First-principles data

BEEF-vdW on rescaled rev-vdW-DF2 geometries gives H out-diffusion at the Mo/Si-terminated tetragonal MoSi₂(110) surface (1.9 H nm⁻², initial state: lowest-energy site 2.15–4.3 Å deep, final state: lowest-energy site ≤ 2.15 Å deep) (remark: not checked against measurements) an overall barrier (without zero-point energy) of 0.45 eV. RPBE//r2SCAN+rVV10 gives the etch step (*N)2SiF2 + HF(g) → (*N)SiF3 + *NH (HF breaking the Si-N back bond; once the site has reacted with 1 HF; the site also has a dative bond to *NH2) on β-Si₃N₄(0001) with surface densities of 6.0 NH₂/nm² and 6.0 NH/nm² (1.50 nm² supercell) (remark: not checked against measurements; other bonds change too) a reaction energy (from the separated reactants to the product, at the best site found) of -1.49 eV. RPBE//rev-vdW-DF2 predicts that the elementary step TaBr₅* → TaBr₄* + Br* on Al₃Ta(110) (Al termination) with CH₃CH(CH₂)CH₃ pre-adsorbed at 3.6 per nm² (supercell area of 1.4 nm²) (remark: the layer rearranges into a higher form than its reference, and a lower one may exist; the reactant is unbound in this method, so this means little) has an activation barrier from the adsorbed reactant of 0.70 eV. HSE06 gives the complex formed by La at the Zr position and N at the O position in monoclinic zirconia [P2₁/c] (charge state +1, total spin 1/2, O site with CN = 3 (avg. O–Zr 2.09 Å), point group ≈ C1) a net spin on all the La atoms of 0.00 electrons, a net spin on all the N atoms of 0.77 electrons, a net spin on all the O atoms of 0.22 electrons and a net spin on all the Zr atoms of 0.01 electrons. harmonic transition-state theory on rev-vdW-DF2 gives the reaction RhCp(CO)2* → Rh(cyclo[CCHCHCHCH])(CO)2* + H* on Rh(111) precovered with 5.7 CO per nm² (1.57 nm² cell) (remark: this method missed its lab check on clean surfaces' barriers; a ligand is bound by another atom than usual; an adsorbate's ring lies on the surface, and has nearly left its metal; the barrier may be too high, as the path starts above the reactants' lowest state) a log10 of the backward rate constant in s⁻¹ (300 °C, per site at unit coverages) of 2.9. HSE06 gives Cr at the Ga position in GaAlSb₂ [P4̄m2] (ordered alloy, chemical potentials referenced to the elemental phases) (remark: a hybrid suits this metal reservoir poorly; not checked against measurements) a formation energy with Fermi level in mid gap of 1.42 eV, a most stable charge with Fermi level in mid gap of -1 e, a formation energy with Fermi level at valence band top (charge 0) of 1.60 eV, a formation energy with Fermi level at valence band top (charge -1) of 1.96 eV and a formation energy with Fermi level at valence band top (charge -2) of 3.01 eV. rev-vdW-DF2 predicts that SiH₄* → SiH₃* + H*, Co/Si-terminated CoSi(100), 1.3 iPr-amd nm⁻² precoverage (1.56 nm² cell, iPr-amd: N,N'-diisopropylacetamidinate) (remark: this method missed its lab check on clean surfaces' barriers; the saddle has no imaginary mode on a rigid slab; the saddle is mainly another motion than the bond's breaking) has a reverse activation barrier from the separately adsorbed products of 0.52 eV and an energy of the transition state relative to the gas-phase reactant of -1.09 eV. DD-PBE0 on HSE06 geometries gives the complex formed by Mg at the Si position and Mg at the Si position in 4H-silicon carbide (4H polytype, charge 0, spin 2, on the hexagonal site of Si and the quasi-cubic site of Si, about C1 symmetry, nucleus: Mg with 4 C at 2.05 to 2.15 Å, part of the defect, 2.09 Å from the atom with the most spin) (remark: a state with opposed spins is lower; the ground state is unsure) a quadrupole coupling eQVzz/h of ²⁵Mg of -12.7 MHz and a net spin on the atom (in its Voronoi cell) of 0.077 electrons. r²SCAN gives self-trapped holes (a peroxide at charge +2) in amorphous InGaZnO4 of low density (5.53 g/cm³) (arithmetic mean over sites at the VB maximum) (remark: a learned potential made the glass; not checked against measurements, and a related check on crystals missed) a transition level above valence band (+2/0) of -0.17 eV. TASK gives the F-decorated V_O near the interface of SiO₂ on relaxed (unstrained) Si₀.₂₅Ge₀.₇₅(001) (in the amorphous SiO₂, 0.0 Å away from interface 1) (remark: one site in one model; one charge is only metastable; its depth differs with its charge; the same calculation in HSE06 missed its lab check) a transition level above valence band of Si0.25Ge0.75 (+1/0) of -0.10 eV. r2SCAN+rVV10 gives the reaction As-As + H2 → As-H + H-As of one molecule with one As-As bond in As₂Se₃ glass (at one 2.54 Å bond picked for a low product, with the attacked As bonded to 2 Se and 1 As, and the leaving As to 2 Se and 1 As at angles of 84° and 114° to the bond) (remark: a learned potential made the glass) a zero-point correction to the energy of the molecule beside the bond before it reacts (relative to the free gas and the empty glass) of 0.08 eV and a zero-point correction to the reaction energy (from the free gas and the empty glass) of 0.14 eV. transition-state theory on r2SCAN+rVV10 with PBEsol's prefactor gives Cu/Pd(100), single adatom at a close-packed step (remark: this method missed its lab check on barriers; the slab's magnetism may be an artefact) a rate per path of hopping along the step's foot (25 °C) of 5900 s⁻¹, a rate per path of hopping along the step's foot (100 °C) of 360000 s⁻¹, a rate per path of hopping along the step's foot (250 °C) of 3.9e+07 s⁻¹ and a rate per path of hopping along the step's foot (400 °C) of 5.2e+08 s⁻¹. r²SCAN gives Au_Si at a 60-degree perfect dislocation in silicon [Fd3̄m] (Burgers vector 1/2⟨110⟩, line along ⟨110⟩, glide plane (111), core structure: glide set, with a 5/7 ring and its core atoms paired along the line, one defect per 15.4 Å of line) (remark: this method missed its lab check; the clean dislocation would itself be charged) a binding energy to the dislocation (positive if they attract, charge 0) of 1.59 eV. rev-vdW-DF2 gives the net deposition reaction TiI₄ (g) + 4 SiH₂Cl₂ (g) -> TiSi₂ (s) + 2 SiI₂ (g) + 8 HCl (g) (remark: this method missed its lab check, putting depositions too far uphill) an electronic reaction energy of 8.59 eV, a reaction free energy with each gas at 1 bar (200 °C) of 5.26 eV, a reaction free energy with each gas at 1 bar (300 °C) of 4.61 eV and a reaction free energy with each gas at 1 bar (400 °C) of 3.96 eV. PBEsol on r2SCAN geometries predicts that one impact of a neutral 50 eV Ar atom on freestanding monolayer h-BN (incident at 30° from the normal, on a line that passes 1.01 Å from N at the top and 0.24 Å from B at the top, slab at 0 K) (remark: not checked against measurements; one trajectory, not a mean) has a lasting energy change (of the relaxed slab and whatever left it, at rest, over the untouched slab and the free projectile) of 17.03 eV. PBEsol on HSE06 geometries gives interstitial H (charge -1; 3.1 Å into the amorphous Al2O3 from the interface; nearest its centre are H at 0.0 Å, Al at 1.6 Å and O at 2.5 Å) in a stack of amorphous ZrO₂ on an amorphous Al₂O₃ substrate (remark: atoms' shifts narrowly missed their lab check; one small model of the interface; includes a wider rearrangement of the stack) an initial-state O 1s binding-energy shift caused by the defect (one atom 3.1 Å from the defect's centre, the higher in value of 2 sorts there) of -0.16 eV, an initial-state Al 2p binding-energy shift caused by the defect (one atom 3.2 Å from the defect's centre, the lower in value of 2 sorts there) of -0.13 eV and an initial-state Al 2p binding-energy shift caused by the defect (one atom 3.2 Å from the defect's centre, the higher in value of 2 sorts there) of 0.09 eV. r²SCAN gives Mg at the Ir(111)/TaN(0001) coincidence interface with Ta-terminated WC-type TaN (area per solute 1.02 nm², supercell with 16:13 surface cells, rotation angle 13.9°, in-plane strains in TaN of 2.7% and 2.7%) (remark: not checked against measurements; an idealized interface, with no sites tried inside the TaN; the host has moments that may be an artifact; the conductor would break within itself first) a free-surface segregation energy from a substitutional site in bulk Ir (negative if bound) (solute on the Ir fracture surface) of -0.92 eV. HSE06 predicts that P on Te's site next to interstitial H in zinc-blende CdTe [F-43m] (in its lowest form at each charge) (remark: not checked against measurements) has a change in formation energy at a hydrostatic volume change of -1.5% (charge 0) of -13 meV, a change in formation energy at a hydrostatic volume change of +1.5% (charge 0) of 10 meV, a change in formation energy at -2% biaxial strain in the (001) plane in the most favourable orientation (charge 0) of -18 meV, a change in formation energy at +2% biaxial strain in the (001) plane in the most favourable orientation (charge 0) of 4 meV, a change in formation energy at -1% strain under uniaxial stress along [110] in the most favourable orientation (charge 0) of -8 meV and a change in formation energy at +1% strain under uniaxial stress along [110] in the most favourable orientation (charge 0) of -5 meV. RPBE on r2SCAN geometries gives In at the N position in Ti₂AlN [P6₃/mmc] (remark: not checked against measurements) a solution energy (against bulk In and N2) of 9.83 eV. r²SCAN gives MgZnO₂ (Pmc2₁) containing 6.6×10²⁰ cm⁻³ Sb dopants on Mg sites (Sb occupancy of 3.12% of the Mg sites) (ordered alloy phase, periodic dopants in the neutral charge state, undoped r2SCAN lattice vectors, spin-orbit effects omitted) (remark: the same calculation in HSE06 missed its lab check) a calculated change in the band gap on doping (between the host-like band edges) of 0.148 eV. rev-vdW-DF2 predicts that the Sn_5 cluster on a 1T-SnS₂ monolayer (lowest-energy structure found, unreacted with the surface) (remark: the same calculation in r2SCAN+rVV10 missed its lab check) has a binding energy per atom against isolated adatoms (positive if bound) of 0.03 eV, an energy to detach one atom as an isolated adatom of -0.04 eV and an energy to split into adsorbed clusters of 3 and 2 atoms of 0.41 eV. r2SCAN+rVV10 predicts that the ligand transfer F* + GeCl4 → Cl* + GeFCl3, which hands Cl to a top Mg atom (originally bonded to 5 F) on MgF₂ surface with (110) orientation (1.58 nm² supercell) (remark: the saddle covers only part of the step) has a zero-point correction to the activation barrier (from the adsorbed state) of -0.01 eV and a zero-point correction to the transition-state energy (relative to the separated reactants) of -0.01 eV. HSE06 predicts that the Si interstitial in magnesium aluminate spinel (each chemical potential set to the energy per atom of the pure element) (remark: a lower state may be missing; the guest may have taken a host atom's site; not checked against measurements) has a formation energy with Fermi level in mid gap of 4.30 eV, a most stable charge with Fermi level in mid gap of 4 e and a formation energy with Fermi level at valence band top (charge +4) of -10.07 eV. DD-r2SCAN gives the complex formed by Sc at the Ga position and the F interstitial in wurtzite gallium nitride (spin magnetic moments of 0 and 1 μB in charge states +1 and 0, respectively) (remark: the same atoms are lower as another defect; one charge is never the lowest (negative U); one vibration describes it poorly; such barriers missed their lab check, and real ones can be far lower) a classical capture barrier from the configuration-coordinate curves (electron capture at charge +1) of 0.07 eV and a classical capture barrier from the configuration-coordinate curves (hole capture at charge 0) of 0.43 eV. r²SCAN gives an In atom (bonded to 6 O; 3.46 Å from the defect) at interstitial H (charge -1; as a hydroxyl; nearest metals Zn at 2.4 Å, Zn at 2.7 Å, In at 2.7 Å, In at 2.9 Å and In at 2.9 Å) in amorphous multicomponent oxide with In, Ga and Zn cations in a mole ratio of 3:1:1 (remark: not checked against measurements; a learned potential made the glass; metals trap two of the electrons, and in HSE06 such forms are almost never as stable as charge +1; includes a lasting rearrangement of the glass; without the cell's charged background, about 0.2 eV higher per unit of positive charge; with the core hole its sign may differ) an initial-state In 1s binding-energy shift (relative to its element's mean in the defect-free film) of 0.20 eV and an initial-state In 1s binding-energy shift (relative to the same atom without the defect) of 0.14 eV. r²SCAN predicts that a single interstitial B atom in a-Cu₅₀Zr₅₀ (initial guess: largest voids, structure relaxed, mean across sites) (remark: a learned potential made the glass) has a Bader charge of B (at the easiest hop's saddle) of -1.41 e, a Bader volume of B (at the easiest hop's saddle) of 13.9 Å³, a magnetic moment of B (at the easiest hop's saddle) of 0 μB and a distance from B to its nearest atom (at the easiest hop's saddle) of 2.06 Å. HSE06 gives an O vacancy near the interface of HfO2/SiO2 on Si(001) (0.1 Å into the amorphous SiO2 from interface 3, the second interface of SiO2 with HfO2, at a site bonded to 3 Hf) (remark: one site in one model) a net spin moment (charge state +1) of 1 μB, a shortest distance across the vacancy, Hf-Hf (charge state +1) of 3.21 Å and a largest Hirshfeld spin of one atom, on Hf (charge state +1) of 0.51 μB. PBEsol gives polar orthorhombic (Pca21) ZrO2 with Nd on 6.25% of the cation sites and compensating vacancies on 1.56% of the O sites ((001) film at 0% biaxial strain, one quasi-random Zr30Nd2O63 cell, uniform polarization reversal with oxygen crossing the cation planes, through Pbcm) (remark: the same calculation in r2SCAN+rVV10 missed its lab check; real films switch at far lower fields) an intrinsic coercive field from the path's steepest slope (forward) of 15.2 MV/cm and an intrinsic coercive field from the path's steepest slope (backward) of 14.7 MV/cm. PBEsol predicts that Nb on Ta's site at the ⟨100⟩ edge dislocation in Ta [Im-3m] (Burgers vector ⟨100⟩, line along ⟨011⟩, glide plane (011), one defect per 9.3 Å of line) has a distance from Nb to its nearest atom (in the bulk) of 2.83 Å and a Löwdin charge of Nb (in the bulk) of 0.04 e. HSE06 predicts that V_O+H near the SiO₂/Si₀.₇₅Ge₀.₂₅(001) interface, with the Si₀.₇₅Ge₀.₂₅ strained to Si (in the amorphous SiO₂, 1.8 Å away from interface 1) (remark: one site in one model; its depth differs with its charge; not checked against measurements) has a binding energy (positive if bound) relative to a free H atom (charge 0 before and after) of 1.59 eV, a binding energy (positive if bound) relative to a free H atom (Fermi level at mid-gap of Si0.75Ge0.25) of 1.59 eV and a binding energy (positive if bound) relative to a free H atom (Fermi level at the CBM of Si0.75Ge0.25) of 1.73 eV. HISS predicts that an N vacancy with added H near the Al₂O₃/GaN(0001) interface (0.9 Å deep in GaN, interface 2, N-face (0001̄) GaN/Al₂O₃) (remark: one site in one model; a metastable level in HSE06; the passivant doesn't stay bonded at the defect; an unsure charge correction; the same calculation in HSE06 missed its lab check) has a transition level above valence band of GaN (+4/+3) of 1.20 eV, a transition level above valence band of GaN (+3/+2) of 1.07 eV and a transition level above valence band of GaN (+2/+1) of 3.16 eV. HSE06-D3(BJ)//r2SCAN+rVV10 with a ωB97M-V cluster correction gives the etch step (*Ge)GeH3 + *Ge-H → *Ge + *Ge + GeH4(g) (GeH4 leaving, with a neighbour's H; once the site has reacted with 2 H2) on H-Ge(100) surface (2×1, 1 H on each dimer atom) (cell area 1.28 nm²) (remark: r2SCAN+rVV10 missed its lab check on barriers; may include the relief of strain in an etched pit) a reverse barrier (from the adsorbed products) of 0.17 eV.